Relaxed structures from a DFT study of atomic Rh adsorbed on Si-terminated MnP-type RhSi(011) (axes b < a < c) precovered with 15.2 Si per nm²

They can include metastable forms and reference structures, such as a clean host or a free molecule. Learned potentials proposed many of the starting structures, and made any amorphous part.

A slab (Rh49Si72), relaxed in rev-vdW-DF2 with the first 48 atoms held:
121
Lattice="13.2151 0 0 -5.5688 11.9845 0 0 0 22.5" pbc="T T F"
Si 12.645 1.027 6
Si 5.431 1.414 6
Si 7.949 4.023 6
Si 0.735 4.41 6
Si 3.253 7.019 6
Si 9.255 7.406 6
Si -1.443 10.016 6
Si 4.559 10.403 6
Rh 10.353 0.718 6.726
Rh 1.421 2.201 6.726
Rh 5.657 3.714 6.726
Rh 9.94 5.197 6.726
Rh 0.961 6.71 6.726
Rh 5.244 8.194 6.726
Rh -3.735 9.707 6.726
Rh 0.548 11.19 6.726
Rh 3.475 0.243 6.992
Rh 7.711 1.756 6.992
Rh -1.221 3.239 6.992
Rh 3.015 4.752 6.992
Rh 7.298 6.235 6.992
Rh -1.681 7.748 6.992
Rh 2.602 9.231 6.992
Rh 6.838 10.744 6.992
Si 3.701 2.543 7.718
Si 9.702 2.93 7.718
Si -0.995 5.539 7.718
Si 5.006 5.926 7.718
Si 7.524 8.535 7.718
Si 0.31 8.922 7.718
Si 2.828 11.531 7.718
Si -4.386 11.918 7.718
Si 0.161 2.173 8.795
Si 6.162 2.559 8.795
Si 8.68 5.169 8.795
Si 1.466 5.556 8.795
Si 3.984 8.165 8.795
Si -3.23 8.552 8.795
Si -0.712 11.161 8.795
Si 5.289 11.548 8.795
Rh 6.848 0.35 9.521
Rh 11.084 1.863 9.521
Rh 2.152 3.346 9.521
Rh 6.388 4.859 9.521
Rh -2.544 6.343 9.521
Rh 1.692 7.856 9.521
Rh 5.975 9.339 9.521
Rh -3.004 10.852 9.521
Rh 4.226 1.408 9.841
Rh 8.442 2.913 9.814
Rh -0.472 4.398 9.774
Rh 3.752 5.899 9.755
Rh 8.042 7.402 9.801
Rh -0.942 8.922 9.806
Rh 3.367 10.414 9.774
Rh 7.586 11.92 9.796
Si 1.052 10.103 10.444
Si 9.099 0.721 10.517
Si 1.954 1.066 10.532
Si 4.431 3.711 10.505
Si 10.457 4.077 10.469
Si -0.272 6.691 10.504
Si 5.732 7.067 10.525
Si 8.245 9.72 10.471
Si 2.262 6.729 11.536
Si 5.649 0.414 11.626
Si 11.652 0.752 11.579
Si 0.966 3.384 11.582
Si 6.93 3.745 11.63
Si 9.423 6.354 11.59
Si 4.802 9.359 11.613
Si -2.456 9.809 11.647
Rh 2.464 9.053 12.15
Rh -1.351 3.089 12.297
Rh -1.76 7.536 12.338
Rh 6.802 10.536 12.345
Rh 2.966 4.601 12.354
Rh 7.106 6.072 12.362
Rh 9.192 4.068 12.529
Rh 8.813 8.525 12.456
Rh 4.12 11.533 12.538
Rh 3.328 0.096 12.584
Rh 0.672 1.123 12.593
Rh 7.651 1.574 12.55
Rh 4.955 2.576 12.621
Rh 0.297 5.552 12.608
Rh -0.184 10.058 12.575
Rh 4.495 7.152 12.662
Si 0.589 7.875 13.134
Si -2.095 5.348 13.232
Si 1.838 11.213 13.242
Si 10.042 1.833 13.313
Si 5.244 4.889 13.348
Si 6.555 8.288 13.346
Si -4.224 10.843 13.346
Si 2.659 2.369 13.35
Si -0.741 1.979 14.44
Si 2.962 8.306 14.352
Si 6.276 1.37 14.546
Si 1.81 4.58 14.524
Si -0.695 11.342 14.581
Si -0.518 4.269 14.718
Si 7.095 6.147 14.793
Si -2.094 7.637 14.768
Si 6.742 10.414 14.808
Si 8.977 4.785 14.874
Si 3.573 6.111 14.861
Si 9.089 8.694 14.935
Si 4.77 11.57 14.944
Si 2.72 0.345 14.992
Si 8.397 2.513 14.977
Rh 1.2 6.934 15.149
Si 4.766 2.987 15.177
Si -0.221 9.004 15.239
Si 2.813 10.438 15.265
Si 10.529 1.684 15.88
Si 2.533 2.606 15.88
Si -2.207 5.515 15.861
Si 6.941 8.251 15.925
Si -4.393 10.798 15.942
Si 5.354 5.089 16.017

A slab (Rh49Si72), relaxed in rev-vdW-DF2 with the first 48 atoms held:
121
Lattice="13.2151 0 0 -5.5688 11.9845 0 0 0 22.5" pbc="T T F"
Si 12.645 1.027 6
Si 5.431 1.414 6
Si 7.949 4.023 6
Si 0.735 4.41 6
Si 3.253 7.019 6
Si 9.255 7.406 6
Si -1.443 10.016 6
Si 4.559 10.403 6
Rh 10.353 0.718 6.726
Rh 1.421 2.201 6.726
Rh 5.657 3.714 6.726
Rh 9.94 5.197 6.726
Rh 0.961 6.71 6.726
Rh 5.244 8.194 6.726
Rh -3.735 9.707 6.726
Rh 0.548 11.19 6.726
Rh 3.475 0.243 6.992
Rh 7.711 1.756 6.992
Rh -1.221 3.239 6.992
Rh 3.015 4.752 6.992
Rh 7.298 6.235 6.992
Rh -1.681 7.748 6.992
Rh 2.602 9.231 6.992
Rh 6.838 10.744 6.992
Si 3.701 2.543 7.718
Si 9.702 2.93 7.718
Si -0.995 5.539 7.718
Si 5.006 5.926 7.718
Si 7.524 8.535 7.718
Si 0.31 8.922 7.718
Si 2.828 11.531 7.718
Si -4.386 11.918 7.718
Si 0.161 2.173 8.795
Si 6.162 2.559 8.795
Si 8.68 5.169 8.795
Si 1.466 5.556 8.795
Si 3.984 8.165 8.795
Si -3.23 8.552 8.795
Si -0.712 11.161 8.795
Si 5.289 11.548 8.795
Rh 6.848 0.35 9.521
Rh 11.084 1.863 9.521
Rh 2.152 3.346 9.521
Rh 6.388 4.859 9.521
Rh -2.544 6.343 9.521
Rh 1.692 7.856 9.521
Rh 5.975 9.339 9.521
Rh -3.004 10.852 9.521
Rh 3.362 10.409 9.737
Rh 4.227 1.402 9.835
Rh 8.44 2.927 9.81
Rh -0.476 4.398 9.774
Rh 3.765 5.926 9.779
Rh 8.053 7.401 9.799
Rh -0.947 8.912 9.806
Rh 7.585 11.917 9.789
Si 9.068 0.737 10.479
Si 1.952 1.062 10.527
Si 4.442 3.709 10.489
Si 10.457 4.079 10.482
Si -0.284 6.698 10.536
Si 5.765 7.061 10.51
Si 8.253 9.718 10.47
Si 1.035 10.109 10.458
Si 5.645 0.376 11.647
Si 11.659 0.748 11.576
Si 0.93 3.366 11.568
Si 9.442 6.349 11.613
Si 2.218 6.734 11.569
Si 4.802 9.332 11.562
Si 6.914 3.73 11.652
Si -2.437 9.787 11.657
Rh 2.478 9.065 12.094
Rh -1.353 3.102 12.329
Rh 2.924 4.554 12.252
Rh 6.778 10.508 12.324
Rh 7.1 6.051 12.358
Rh -1.741 7.532 12.417
Rh 4.107 11.486 12.412
Rh 7.629 1.532 12.545
Rh 9.179 4.045 12.535
Rh 8.815 8.515 12.452
Rh 3.296 0.091 12.555
Rh 0.648 1.104 12.59
Rh 4.938 2.572 12.601
Rh 0.3 5.56 12.606
Rh 4.465 7.119 12.616
Rh -0.18 10.052 12.58
Si 10.01 1.767 13.255
Si 2.638 2.38 13.335
Si -2.094 5.33 13.255
Si 0.707 7.873 13.339
Si 6.57 8.246 13.343
Si -4.253 10.825 13.328
Si 5.157 4.908 13.377
Si 1.897 11.131 13.369
Si 3.512 8.694 14.188
Si -0.821 1.862 14.423
Si 1.834 4.611 14.449
Si 6.234 1.4 14.529
Si -0.789 11.441 14.53
Si -0.52 4.174 14.709
Si 7.077 6.085 14.796
Si -2.11 7.641 14.829
Si 6.601 10.357 14.784
Si 8.984 4.74 14.893
Si 9.067 8.701 14.939
Si 4.408 11.146 14.884
Si 2.605 0.38 14.968
Si 8.399 2.456 14.958
Si 3.419 6.297 15
Si 4.722 3.014 15.179
Si -0.352 9.199 15.19
Rh 1.746 8.051 15.5
Si 2.264 10.391 15.737
Si 10.421 1.354 15.784
Si 2.476 2.634 15.85
Si -2.19 5.474 15.863
Si 6.935 8.198 15.902
Si -4.502 10.81 15.916
Si 5.261 5.131 15.981

A slab (Rh49Si72), relaxed in rev-vdW-DF2 with the first 48 atoms held:
121
Lattice="13.2151 0 0 -5.5688 11.9845 0 0 0 22.5" pbc="T T F"
Si 12.645 1.027 6
Si 5.431 1.414 6
Si 7.949 4.023 6
Si 0.735 4.41 6
Si 3.253 7.019 6
Si 9.255 7.406 6
Si -1.443 10.016 6
Si 4.559 10.403 6
Rh 10.353 0.718 6.726
Rh 1.421 2.201 6.726
Rh 5.657 3.714 6.726
Rh 9.94 5.197 6.726
Rh 0.961 6.71 6.726
Rh 5.244 8.194 6.726
Rh -3.735 9.707 6.726
Rh 0.548 11.19 6.726
Rh 3.475 0.243 6.992
Rh 7.711 1.756 6.992
Rh -1.221 3.239 6.992
Rh 3.015 4.752 6.992
Rh 7.298 6.235 6.992
Rh -1.681 7.748 6.992
Rh 2.602 9.231 6.992
Rh 6.838 10.744 6.992
Si 3.701 2.543 7.718
Si 9.702 2.93 7.718
Si -0.995 5.539 7.718
Si 5.006 5.926 7.718
Si 7.524 8.535 7.718
Si 0.31 8.922 7.718
Si 2.828 11.531 7.718
Si -4.386 11.918 7.718
Si 0.161 2.173 8.795
Si 6.162 2.559 8.795
Si 8.68 5.169 8.795
Si 1.466 5.556 8.795
Si 3.984 8.165 8.795
Si -3.23 8.552 8.795
Si -0.712 11.161 8.795
Si 5.289 11.548 8.795
Rh 6.848 0.35 9.521
Rh 11.084 1.863 9.521
Rh 2.152 3.346 9.521
Rh 6.388 4.859 9.521
Rh -2.544 6.343 9.521
Rh 1.692 7.856 9.521
Rh 5.975 9.339 9.521
Rh -3.004 10.852 9.521
Rh 4.22 1.405 9.831
Rh 8.441 2.929 9.812
Rh -0.479 4.395 9.773
Rh 3.756 5.927 9.77
Rh 8.057 7.402 9.796
Rh -0.937 8.924 9.818
Rh 3.355 10.396 9.802
Rh 7.584 11.919 9.78
Si 9.082 0.74 10.49
Si 1.945 1.063 10.525
Si 4.43 3.717 10.491
Si 10.451 4.082 10.488
Si -0.281 6.7 10.517
Si 5.777 7.059 10.481
Si 8.256 9.72 10.46
Si 1.075 10.068 10.506
Si 5.622 0.417 11.613
Si 11.646 0.767 11.572
Si 0.93 3.365 11.567
Si 6.91 3.776 11.645
Si 9.441 6.365 11.61
Si 2.218 6.786 11.584
Si 4.771 9.357 11.587
Si -2.447 9.794 11.645
Rh -1.363 3.107 12.33
Rh 2.906 4.559 12.268
Rh 6.784 10.532 12.3
Rh 7.111 6.079 12.392
Rh -1.741 7.548 12.409
Rh 2.503 9.093 12.393
Rh 3.302 0.104 12.546
Rh 7.633 1.59 12.518
Rh 4.449 7.064 12.491
Rh 8.81 8.532 12.463
Rh 4.119 11.538 12.466
Rh 0.641 1.109 12.583
Rh 4.936 2.591 12.607
Rh 9.178 4.08 12.555
Rh 0.28 5.559 12.578
Rh -0.198 10.061 12.564
Si 6.527 8.288 13.246
Si 1.823 11.274 13.2
Si 10.013 1.822 13.291
Si 2.637 2.363 13.334
Si -2.097 5.355 13.253
Si 0.607 7.843 13.291
Si -4.236 10.839 13.318
Si 5.17 4.916 13.376
Si -0.8 1.906 14.449
Si 1.786 4.534 14.43
Si 6.249 1.423 14.512
Si 4.058 8.364 14.466
Si -0.737 11.429 14.533
Si -0.544 4.202 14.707
Si 6.713 10.517 14.747
Si 7.051 6.265 14.847
Si -2.049 7.671 14.839
Si 8.374 2.582 14.935
Si 8.946 4.878 14.868
Si 9.055 8.625 14.894
Si 4.598 11.464 14.904
Si 2.678 0.312 14.986
Si 3.373 6.123 15.033
Si 4.726 2.991 15.191
Si 2.588 10.283 15.201
Rh 1.841 8.079 15.28
Si -0.267 9.211 15.268
Si 6.204 8.365 15.745
Si 10.424 1.601 15.853
Si 2.477 2.571 15.858
Si -2.193 5.515 15.861
Si -4.445 10.732 15.912
Si 5.289 5.102 15.983

A slab (Rh49Si72), relaxed in rev-vdW-DF2 with the first 48 atoms held:
121
Lattice="13.2151 0 0 -5.5688 11.9845 0 0 0 22.5" pbc="T T F"
Si 12.645 1.027 6
Si 5.431 1.414 6
Si 7.949 4.023 6
Si 0.735 4.41 6
Si 3.253 7.019 6
Si 9.255 7.406 6
Si -1.443 10.016 6
Si 4.559 10.403 6
Rh 10.353 0.718 6.726
Rh 1.421 2.201 6.726
Rh 5.657 3.714 6.726
Rh 9.94 5.197 6.726
Rh 0.961 6.71 6.726
Rh 5.244 8.194 6.726
Rh -3.735 9.707 6.726
Rh 0.548 11.19 6.726
Rh 3.475 0.243 6.992
Rh 7.711 1.756 6.992
Rh -1.221 3.239 6.992
Rh 3.015 4.752 6.992
Rh 7.298 6.235 6.992
Rh -1.681 7.748 6.992
Rh 2.602 9.231 6.992
Rh 6.838 10.744 6.992
Si 3.701 2.543 7.718
Si 9.702 2.93 7.718
Si -0.995 5.539 7.718
Si 5.006 5.926 7.718
Si 7.524 8.535 7.718
Si 0.31 8.922 7.718
Si 2.828 11.531 7.718
Si -4.386 11.918 7.718
Si 0.161 2.173 8.795
Si 6.162 2.559 8.795
Si 8.68 5.169 8.795
Si 1.466 5.556 8.795
Si 3.984 8.165 8.795
Si -3.23 8.552 8.795
Si -0.712 11.161 8.795
Si 5.289 11.548 8.795
Rh 6.848 0.35 9.521
Rh 11.084 1.863 9.521
Rh 2.152 3.346 9.521
Rh 6.388 4.859 9.521
Rh -2.544 6.343 9.521
Rh 1.692 7.856 9.521
Rh 5.975 9.339 9.521
Rh -3.004 10.852 9.521
Rh 4.233 1.409 9.836
Rh 8.441 2.92 9.812
Rh -0.474 4.396 9.769
Rh 3.755 5.91 9.769
Rh 8.04 7.399 9.802
Rh -0.939 8.925 9.79
Rh 3.373 10.412 9.765
Rh 7.589 11.92 9.794
Si 1.059 10.111 10.425
Si 9.085 0.731 10.498
Si 1.96 1.067 10.527
Si 4.43 3.712 10.506
Si 10.462 4.071 10.472
Si -0.275 6.686 10.498
Si 5.733 7.066 10.526
Si 8.242 9.719 10.468
Si 5.674 0.428 11.639
Si 11.667 0.747 11.579
Si 0.953 3.384 11.579
Si 6.925 3.72 11.635
Si 9.401 6.323 11.588
Si 2.234 6.717 11.554
Si 4.797 9.335 11.622
Si -2.461 9.812 11.64
Rh 2.442 9.05 12.109
Rh -1.356 3.094 12.305
Rh 2.951 4.587 12.329
Rh 7.085 6.055 12.348
Rh -1.756 7.522 12.293
Rh 6.816 10.513 12.349
Rh 8.836 8.503 12.438
Rh 3.319 0.111 12.549
Rh 9.178 4.051 12.524
Rh -0.213 10.114 12.49
Rh 4.138 11.498 12.463
Rh 0.662 1.115 12.575
Rh 7.666 1.552 12.562
Rh 4.957 2.579 12.625
Rh 0.29 5.551 12.63
Rh 4.464 7.139 12.668
Si 0.503 7.944 13.085
Si 10.042 1.794 13.291
Si 2.653 2.362 13.349
Si -2.115 5.334 13.252
Si 6.574 8.262 13.334
Si -4.22 10.855 13.335
Si 1.912 11.136 13.336
Si 5.212 4.894 13.355
Si 2.804 8.306 14.344
Si -0.747 1.916 14.423
Si 6.251 1.362 14.541
Si 1.799 4.556 14.508
Si -0.646 11.298 14.59
Si -0.528 4.214 14.73
Si 7.102 6.103 14.796
Si -1.719 7.551 14.754
Si -3.776 8.72 14.835
Si 6.723 10.303 14.845
Si 8.955 4.705 14.884
Si 3.469 6.122 14.882
Si 4.653 11.409 14.892
Si 2.769 0.33 14.972
Si 8.398 2.43 14.986
Si 4.765 3.009 15.196
Rh 0.655 7.212 15.212
Si 2.647 10.326 15.526
Si 10.519 1.53 15.843
Si 2.526 2.582 15.872
Si -2.217 5.474 15.855
Si 7.316 8.193 15.904
Si 0.383 9.431 15.88
Si -4.34 10.761 15.895
Si 5.311 5.134 16.015

A slab (Rh49Si72), relaxed in rev-vdW-DF2 with the first 48 atoms held:
121
Lattice="13.2151 0 0 -5.5688 11.9845 0 0 0 22.5" pbc="T T F"
Si 12.645 1.027 6
Si 5.431 1.414 6
Si 7.949 4.023 6
Si 0.735 4.41 6
Si 3.253 7.019 6
Si 9.255 7.406 6
Si -1.443 10.016 6
Si 4.559 10.403 6
Rh 10.353 0.718 6.726
Rh 1.421 2.201 6.726
Rh 5.657 3.714 6.726
Rh 9.94 5.197 6.726
Rh 0.961 6.71 6.726
Rh 5.244 8.194 6.726
Rh -3.735 9.707 6.726
Rh 0.548 11.19 6.726
Rh 3.475 0.243 6.992
Rh 7.711 1.756 6.992
Rh -1.221 3.239 6.992
Rh 3.015 4.752 6.992
Rh 7.298 6.235 6.992
Rh -1.681 7.748 6.992
Rh 2.602 9.231 6.992
Rh 6.838 10.744 6.992
Si 3.701 2.543 7.718
Si 9.702 2.93 7.718
Si -0.995 5.539 7.718
Si 5.006 5.926 7.718
Si 7.524 8.535 7.718
Si 0.31 8.922 7.718
Si 2.828 11.531 7.718
Si -4.386 11.918 7.718
Si 0.161 2.173 8.795
Si 6.162 2.559 8.795
Si 8.68 5.169 8.795
Si 1.466 5.556 8.795
Si 3.984 8.165 8.795
Si -3.23 8.552 8.795
Si -0.712 11.161 8.795
Si 5.289 11.548 8.795
Rh 6.848 0.35 9.521
Rh 11.084 1.863 9.521
Rh 2.152 3.346 9.521
Rh 6.388 4.859 9.521
Rh -2.544 6.343 9.521
Rh 1.692 7.856 9.521
Rh 5.975 9.339 9.521
Rh -3.004 10.852 9.521
Rh 4.223 1.402 9.837
Rh 8.439 2.925 9.807
Rh -0.474 4.4 9.778
Rh 3.757 5.925 9.781
Rh 8.056 7.403 9.795
Rh -0.939 8.921 9.812
Rh 3.353 10.391 9.809
Rh 7.582 11.917 9.779
Si 9.081 0.742 10.475
Si 1.944 1.065 10.524
Si 4.421 3.714 10.495
Si 10.46 4.077 10.478
Si -0.278 6.7 10.527
Si 5.776 7.066 10.462
Si 8.256 9.718 10.46
Si 1.066 10.079 10.485
Si 5.634 0.388 11.618
Si 11.653 0.774 11.568
Si 0.941 3.378 11.574
Si 6.911 3.732 11.626
Si 9.428 6.352 11.599
Si 2.216 6.77 11.585
Si 4.77 9.341 11.593
Si -2.447 9.797 11.651
Rh -1.351 3.116 12.337
Rh 2.917 4.573 12.317
Rh 7.103 6.043 12.33
Rh 6.767 10.524 12.281
Rh -1.767 7.541 12.38
Rh 2.495 9.053 12.414
Rh 4.115 11.533 12.433
Rh 7.629 1.565 12.522
Rh 9.178 4.066 12.523
Rh 4.489 7.07 12.497
Rh 8.801 8.525 12.457
Rh 3.298 0.09 12.557
Rh 0.645 1.107 12.578
Rh 4.929 2.562 12.597
Rh 0.279 5.571 12.619
Rh -0.172 10.064 12.55
Si 10.006 1.832 13.275
Si 2.63 2.361 13.34
Si -2.111 5.355 13.258
Si 0.56 7.855 13.293
Si 6.546 8.266 13.278
Si -4.261 10.825 13.318
Si 1.879 11.23 13.293
Si 5.209 4.862 13.351
Si 3.615 8.223 14.384
Si 6.234 1.355 14.515
Si -0.843 1.873 14.45
Si 1.74 4.521 14.468
Si -0.791 11.384 14.521
Si -0.586 4.183 14.733
Si 6.554 10.588 14.703
Si 7.038 6.082 14.773
Si -2.141 7.693 14.819
Si 8.331 2.556 14.911
Si 8.96 4.808 14.865
Si 3.482 5.985 14.902
Si 4.397 11.532 14.867
Si 2.623 0.33 14.976
Si 8.979 8.713 14.963
Si 4.712 2.926 15.171
Si -0.2 9.122 15.154
Si 2.388 10.098 15.37
Si 10.353 1.613 15.843
Si 6.741 8.197 15.77
Si 2.473 2.572 15.867
Si -2.233 5.525 15.864
Rh 4.699 9.454 15.938
Si -4.555 10.828 15.896
Si 5.322 5.012 16.002
